r2SCAN gives an Al atom (bonded to 8 Ti at 2.65 to 2.84 Å; in the electrode's outer plane) in a stack of monoclinic HfO2(001) between Ti3AlC(001) electrodes (remark: one small model of the interface; the stack's own moments are left out) a q_Bader(Al) in the ground state of -1.22 e.

RPA@PBEsol//r2SCAN+rVV10 predicts that H2S adsorbed on aminated monoclinic HfO2(001), with 3.8 bridging NH2 and 3.8 bridging OH per nm² (coverage 0.95 per nm², intact) (remark: not checked against measurements; the surface is metastable, as it has a lower form) has an E_ads (negative for stable adsorption) of -0.35 eV.

transition-state theory on HSE06-D3(BJ)//r2SCAN+rVV10 gives the etch step (*O)SiF3 + PF5(g) → *OPF4 + SiF4(g) (PF5 breaking the last Si-O back bond; once the site has reacted with 2 HF) on hydroxylated (101) face of α-cristobalite (SiO2) bearing 4.9 Q³ silanols per nm² (computational cell spanning 1.63 nm² in the surface plane) (remark: r2SCAN+rVV10 missed its lab check on barriers) a base-10 logarithm of the reaction rate in s⁻¹ per unoccupied site, starting from the gaseous reactant at 1 Torr and 25 °C of -31.1, a base-10 logarithm of the reaction rate in s⁻¹ per unoccupied site, starting from the gaseous reactant at 1 Torr and 250 °C of -18.7, a base-10 logarithm of the reaction rate in s⁻¹ per unoccupied site, starting from the gaseous reactant at 1 Torr and 600 °C of -11.9, a log₁₀[k(25 °C)/s⁻¹] for reaction from the adsorbed complex of -24.8, a log₁₀[k(250 °C)/s⁻¹] for reaction from the adsorbed complex of -10.5 and a log₁₀[k(600 °C)/s⁻¹] for reaction from the adsorbed complex of -2.8.

transition-state theory with Eckart tunneling on r2SCAN-D4//ωB97X-D3(BJ) gives the gas-phase reaction MoO2Br2 + cyclo[OSiH2OSiH2] → MoO2(OSiH2OSiH2Br)Br (second reactant: a molecular model of a siloxane ring of two Si; surface modeled: silica) (remark: not checked against measurements; overstated, as the saddle lies below the reactants) a log10(k∞/cm³ molecule⁻¹ s⁻¹) at 100 °C of -15.4, a log10(k∞/cm³ molecule⁻¹ s⁻¹) at 200 °C of -15.3, a log10(k∞/cm³ molecule⁻¹ s⁻¹) at 300 °C of -15.2 and a log10(k∞/cm³ molecule⁻¹ s⁻¹) at 400 °C of -15.1.

HSE06-D3//r2SCAN+rVV10 predicts that EtCOOH adsorbed on Si(100)-(2×1), with one Cl on each dimer atom (not dissociated, surface concentration 0.85E14 cm-2) (remark: not checked against measurements; at best metastable, as a reacted form is lower in r2SCAN+rVV10) has an E_ads (negative for stable adsorption) of -0.29 eV.

HSE06 on r2SCAN geometries predicts that an O atom (of a hydroxyl; neighbours Zn at 2.04 Å (which has 4 O), In at 2.23 Å (5 O), In at 2.41 Å (4 O); H at 0.984 Å; 0.98 Å from the defect) at interstitial H (charge -1; as a hydroxyl; nearest metals Zn at 2.6 Å, In at 2.7 Å, In at 2.7 Å, Zn at 2.9 Å and In at 2.9 Å) in amorphous In-Ga-Zn oxide (In:Ga:Zn = 2:1:2) (remark: such values missed their lab check; a learned potential made the glass; it may ionize in a larger cell; metals trap two of the electrons, and in HSE06 such forms are almost never as stable as charge +1) has a ¹⁷O C_Q of -5.72 MHz and a η (EFG) of 0.30.

PBEsol (partly with r2SCAN force constants) + T-matrix and Boltzmann transport gives In-site Y in zinc-blende indium phosphide (uncharged defects, concentration 1×10^20 cm^-3) (remark: the same calculation in r2SCAN missed its lab check) a reduction in lattice thermal conductivity at 300 K of 58 % and a defect-induced thermal resistivity at 300 K of 27 m K/kW.

scalar-relativistic CCSD(T) predicts that an isolated neutral Mn–Tl atom pair (zero of energy at infinitely separated atoms, lowest electronic state obtained) (remark: not checked against measurements; lacks spin-orbit coupling, which matters here) has a pair interaction energy at an interatomic distance of 1 Å of 184.9 eV, a pair interaction energy at an interatomic distance of 1.1 Å of 122.7 eV, a pair interaction energy at an interatomic distance of 1.2 Å of 82.87 eV, a pair interaction energy at an interatomic distance of 1.3 Å of 56.32 eV, a pair interaction energy at an interatomic distance of 1.4 Å of 38.59 eV and a pair interaction energy at an interatomic distance of 1.5 Å of 25.85 eV.

PBEsol ΔSCF on HSE06 geometries predicts that an O atom (bonded to 3 Hf at 1.96 to 2.19 Å; 2.2 Å into the amorphous HfO2 from the interface) in a stack of HfO2-on-silicon system with (001) substrate orientation (remark: atoms' shifts narrowly missed their lab check; one small model of the interface) has an O 1s chemical shift from the average binding energy in the bulk-like region of the amorphous HfO2 of -0.26 eV, a ΔEB(O 1s, initial state) relative to the amorphous HfO2 interior mean of -0.23 eV and a ΔBE(O 1s) from final-state screening (vs. a-HfO2 interior average) of -0.03 eV.

binary-encounter-Bethe (BEB) theory on Hartree-Fock orbitals with an ωB97M-V threshold predicts that gaseous Co(SiH3) (name: (silyl)cobalt) (remark: not checked against measurements; Hartree-Fock's electronic state may differ from DFT's) has a peak electron-impact total ionization cross section (TICS) of 8.08 Å² and an electron ionization (EI) cross-section peak energy of 58 eV.

transition-state theory on optB88-vdW//r2SCAN+rVV10 gives the reaction [C4H9S]* + Hf(MeCp)2Me(OMe) → Me* + [C4H9S]Hf(MeCp)2(OMe) (Hf(MeCp)2Me(OMe) = methoxo(methyl)bis(methylcyclopentadienyl)hafnium) at a full inhibitor layer of butanethiol (bound by BuSH → C4H9S* + ½ H2; 5.7 per nm²), less one molecule per cell, on clean ruthenium (0001) surface (10 Pa gas pressure, 1.57 nm² cell) (remark: not checked against measurements; from a constrained structure, not a true saddle; with estimated vibrations) a log10 of the first-order rate constant for reaction of the adsorbed species, in s⁻¹, at 250 °C of -26.3.

PBEsol + Landauer transport predicts that O_i at the asymmetric Σ27 GB of fcc Cu, (1 -4 1)/(-11 -4 5), θ = 35.4° (site at rank 3 of 91 in descending stability according to a machine-learned interatomic potential, solute atoms per area 1.23 nm⁻²) (remark: the same calculation in r2SCAN missed its lab check on pure metals' clean boundaries) has a solute-induced increase in specific grain boundary resistance of 0.15 fΩ m², a specific resistance of 0.318 fΩ m², a mean electron reflection probability of 26.5 % and a Landauer conductance per unit area of 0.8331 ×10¹⁵ S/m².

r2SCAN predicts that H trapped at a vacancy of W in WC (space group P-6m2) (H next to 1 C) (remark: rough, from a coarse k-mesh) has a relaxation volume of -1.1 Å³.

PBEsol gives tetragonal (P42/nmc) ZrO2 doped with 6.25 at.% Ge (cation basis) (+1% biaxial strain relative to the polar phase's (001) plane, lowest-energy orientation for this phase, one Zr30Ge2O64 SQS cell) (remark: not checked against measurements; the tetragonal cell is distorted, and is tetragonal only on average) a mean optical dielectric constant of 5.39.

optB88-vdW//rev-vdW-DF2 gives SiI2OCH(CH3)2_ads → SiIOCH(CH3)2_ads + I_ads on silicon-terminated TiSi2(111) with the C54 structure (remark: not checked against measurements) a reaction energy for separately adsorbed reactants and products of 0.02 eV.

DD-PBE0 predicts that nitrogen substituting for oxygen in amorphous indium zinc oxide with In:Zn = 2:1 (O site, d(O–In) = 2.09, 2.22, 2.25 Å and d(O–Zn) = 2.47 Å in the defect-free cell) (remark: a learned potential made the glass; not checked against measurements, and a related check on crystals missed; one site in one model; includes a lasting rearrangement of the glass) has an O vacancy filling energy relative to ½N2 (q = 0 empty, q = -1 filled, EF at the CBM, negative if exothermic) of 0.77 eV and an O vacancy filling energy relative to ½N2 (q = +2 empty, q = -1 filled, EF at the CBM, negative if exothermic) of 1.71 eV.

r2SCAN predicts that Si-site Ta in 3C-silicon carbide (lowest-energy structure taken separately for each charge) (remark: not checked against measurements) has a relaxation volume ΔV_rel of the +1 charge state, Fermi energy at the valence band edge of 7.4 Å³, a trace of the relaxation volume tensor for q = +1, EF at the CBM of 7.0 Å³, a formation energy shift per percent of tensile biaxial (001) strain, q = +1, at EF = EV of -142 meV/% and a dE^f/dε under [110] uniaxial tension, charge state +1, EF = EV of -75 meV/%.

PBE0-D3(BJ)/SMD//B3LYP-D4 with no outer waters gives the aqueous conversion of [MoOF2(OH)3]²⁻ (octahedral, doublet) to [MoO2F2(OH)]²⁻ (trigonal bipyramidal, doublet) (balanced by liquid water) (remark: not checked against measurements) a change in standard Gibbs free energy at 25 °C of -3.2 kJ/mol.

HSE06 on r2SCAN+rVV10 geometries gives Er-doped tetragonal (P42/nmc) HfO2 with Er on 6.25% of cation sites and compensating vacancies on 1.56% of O sites (zero stress, one Hf30Er2O63 special quasirandom structure (SQS)) (remark: not checked against measurements; 4f levels left out) a highest occupied state relative to that of the ferroelectric Pca2_1 phase (anion alignment) of -0.10 eV and a ΔE_CBM vs polar Pca21 phase (anion alignment) of 1.04 eV.

r2SCAN predicts that an O atom (bonded to 1 In, 2 Ga and 1 Zn; 2.90 Å from the defect) at an O vacancy holding two H (charge +2; as one H on metal and a hydroxyl; the missing O was bonded to 2 In, 1 Ga and 1 Zn; nearest metals In at 2.0 Å, Zn at 2.1 Å, Ga at 2.3 Å, In at 2.8 Å and Zn at 3.2 Å) in non-crystalline InGaZnO4 (remark: such values missed their lab check; a learned potential made the glass) has a ¹⁷O C_Q of -2.63 MHz and a η (EFG) of 0.89.

r2SCAN+rVV10 predicts that one H2O molecule in phosphosilicate glass with one P to eight Si (modelled as Si32P4O74) (at one cell's lowest site, centred 2.16 Å from the nearest atom of the undisturbed glass, closest contact H to O 1.70 Å, at rest) (remark: the glass is a bond-switching model) has a QTAIM charge of the molecule of 0.00 e, an internuclear distance of the longest bond in the molecule of 0.995 Å, a maximum displacement d_max of any glass atom of 0.36 Å and an E_strain (glass) of 0.93 eV.

HSE06 gives a Si dangling bond (backed by two Si and one O) with P in place of the Si near the interface of Al2O3 on Si(001) (interface 1 (Al2O3 on the upper Si(001) face), 0.6 Å into the Si) (remark: one site in one model) a net spin magnetic moment in charge state -1 of 1 Bohr magnetons, a shortest bond distance from the P atom, to a neighbouring Si, charge state -1 of 2.238 Å, a q_IAO(P), charge state -1 of -0.13 e and a largest Hirshfeld-projected spin on any one atom, an P atom, charge state -1 of 0.58 Bohr magnetons.

RPBE gives one adsorbed Re atom at an A-type step (square, {100}-like step face) on Re(0001) (remark: the same calculation in r2SCAN+rVV10 missed its lab check on barriers) an energy barrier for adatom hops across the upper terrace of 0.607 eV, an Ed for hopping along the lower side of the step edge of 1.069 eV, an Ea for step descent by hopping (initial state at the upper step edge) of 1.381 eV, an Ehrlich–Schwoebel barrier for hopping (step-descent saddle energy minus terrace saddle energy) of 0.704 eV, a push-out barrier for step descent, from the upper edge of 0.869 eV and a Schwoebel barrier for exchange at the step edge (descent saddle less terrace saddle) of 0.192 eV.

RPBE gives molybdenum (space group #229) (pulled along [111] under a steady isostatic pressure of 4 GPa, otherwise free to deform, stress and strain zeroed after pressurization) a tensile stress (true) at 15% extension of 24.8 GPa, a tensile stress (true) at 17.5% extension of 27.3 GPa, a tensile stress (true) at 20% extension of 29.4 GPa, a tensile stress (true) at 22.5% extension of 30.7 GPa, a tensile stress (true) at 25% extension of 30.4 GPa and a tensile stress (true) at 27.5% extension of 29.7 GPa.

HSE06 on r2SCAN geometries gives an H atom (neighbours Zn at 1.71 Å (which has 4 O), In at 2.09 Å (5 O); nearest O at 2.23 and 2.47 Å) with the most spin in its sphere at interstitial H (charge 0; as H on metal; nearest metals Zn at 1.7 Å, In at 2.1 Å, Zn at 2.4 Å, Zn at 2.9 Å and In at 3.0 Å) in amorphous oxide of In and Zn in the atomic ratio 1:1 (remark: a learned potential made the glass; the structure isn't a minimum in HSE06; this form is never the stable one in HSE06) a spin-up minus spin-down s-electron count in the atomic PAW sphere of 0.226 electrons.

transition-state theory on r2SCAN+rVV10 (no better than guessing on published processes) predicts that the initial uptake of tetrakis(dimethylamido)zirconium with no inhibitor on OH-terminated Cu2O(100) (5.6 bridging groups per nm², a model for native Cu oxide) relative to OH-terminated amorphous SiO2 (4.1 groups per nm²) (precursor pressure of 10 Pa) (remark: this method missed its lab check on sticking probabilities; first steps on ideal surfaces, not a film's selectivity; one patch of a glass that a learned potential made; the slab has a lower form; this approach missed its lab check on selectivity; uptake on SiO2 may be too high; uptake on oxidised Cu may be too high) has a log10 of the uptake rate ratio, surface-oxidized Cu versus SiO2, 150 °C of 0.0, a log10 of the uptake rate ratio, surface-oxidized Cu versus SiO2, 250 °C of 0.0 and a log10 of the uptake rate ratio, surface-oxidized Cu versus SiO2, 350 °C of 0.0.

ωB97M-V//r2SCAN+rVV10 predicts that the reaction N-AlMe2* + NH3 + NH3 → N-AlMe(NH2)* + CH4 + NH3 (co-reactant's ligand exchange; following N-H* + AlMe3 → N-AlMe2* + CH4; the grafted Al is bonded to one N and two NH2 of the surface) on beta-Si3N4 (0001) surface, 6.0 NH2/nm² + 6.0 NH/nm² (cell cross-section 1.50 nm² parallel to the surface) (remark: not checked against measurements) has a binding energy of both co-adsorbed molecules before reaction, negative if bound of -0.72 eV and a reaction energy at the most stable site found, from separated reactants to separated products of -1.21 eV.

B2GP-PLYP-D3(BJ)//ωB97X-D3(BJ) gives electron-impact cracking of AlH2(PH3) gas to AlH2⁺ + PH3 + 2e⁻ (remark: not checked against measurements) a thermodynamic energy threshold E_thr at 0 K of 7.63 eV.

DD-r2SCAN predicts that Ga-site Cu in monoclinic gallium oxide (lowest-energy structure taken separately for each charge) (remark: not checked against measurements) has a relaxation volume ΔV_rel of the +1 charge state, Fermi energy at the valence band edge of 0.8 Å³ and a trace of the relaxation volume tensor for q = +1, EF at the CBM of 7.9 Å³.

a collision-limit estimate on ωB97M-V//PBE0-D3(BJ) with Lindemann falloff predicts that the gas-phase reaction Al(N(CH3)2)2(CH3O) → Al(N(CH3)2)(CH3O) + N(CH3)2 (remark: not checked against measurements) has a log10(k_max / s⁻¹) at 300 °C in 100 Pa N2, with k_max an upper bound on the rate constant of -15.6.

r2SCAN gives interstitial H near the interface of SiO2 with the ±c faces of 4H-SiC (2.4 Å into the 4H-SiC from interface 2, the C face, (000-1), of 4H-SiC against SiO2, bonded to 1 C + 1 Si at charge +1, bonded to 1 C at charge -1) (remark: one site in one model; the same calculation in HSE06 missed its lab check) a spacing of the (q/q−1) and (q+1/q) charge transition levels, U_eff = ε(q/q−1) − ε(q+1/q), at q = 0 of 1.85 eV.

HSE06-D3(BJ)//r2SCAN+rVV10 gives Mo(C6H6)2 adsorbed on a full inhibitor layer of bis(dimethylamino)dimethylsilane (bound by SiMe2(NMe2)2 + H* → SiC4H12N* + C2H7N; 1.8 per nm²) on amorphous Al2O3 with 7.2×10¹⁴ OH/cm² (cell footprint 1.11 nm²) (remark: not checked against measurements; a structure isn't fully relaxed; one patch of a glass that a learned potential made; the slab has a lower form) an energy change on adsorption of the intact molecule (negative if bound) of -0.66 eV.